Simulation summary

Q: What does r2SCAN+rVV10 give for the reaction Hf-O + H2 → Hf-H + H-O of one molecule with one Hf-O bond in amorphous phase of HfSiO₄ (at one 2.24 Å bond picked as typical, with the attacked Hf bonded to 6 O, and the leaving O to 1 Si and 2 Hf at angles of 104° and 127° to the bond, with the molecule beside it, before it reacts) (remark: a learned potential made the glass)?
A: The distance between the attacked Hf and the leaving O is 2.22 Å, the interatomic distance from the attacked Hf center to the attacking H of the reacting molecule is 4.66 Å, the attacking hydrogen–transferred hydrogen separation is 0.75 Å and the distance between the leaving O and the transferred H is 2.77 Å.

Task: estimate the r2SCAN+rVV10 result for the reaction Hf-O + NH3 → Hf-NH2 + H-O of one molecule with one Hf-O bond in amorphous phase of HfO₂ (at one 2.2 Å bond picked as typical, with the attacked Hf bonded to 6 O, and the leaving O to 4 Hf at angles of 99°, 102° and 105° to the bond, with the molecule beside it, before it reacts) (remark: a learned potential made the glass; other bonds change too).
Answer: distance between the attacked Hf and the leaving O 2.20 Å, d(Hf–N) between the attacked atom and the N from the molecule 4.03 Å, N–H distance (N from the molecule, H the transferred atom) 1.03 Å and distance between the leaving O and the transferred H 5.13 Å

Q: What does r2SCAN+rVV10 give for the reaction Hf-O + HF → Hf-F + H-O of one molecule with one Hf-O bond in amorphous phase of Hf₂Si₂O₅N₂ (in the final state, for one site chosen for a low-lying TS (bond length 2.02 Å, attacked Hf neighbors: 6 O, leaving O neighbors: 2 Hf, Hf–O–Hf angle: 104°)) (remark: a learned potential made the glass; other bonds change too; the molecule falls apart with no barrier; the attacked bond doesn't fully break)?
A: The distance between the attacked Hf and the leaving O is 2.36 Å, the d(Hf–F) between the attacked atom and the F from the molecule is 2.42 Å, the F–H distance (F from the molecule, H the transferred atom) is 2.07 Å and the distance between the leaving O and the transferred H is 0.98 Å.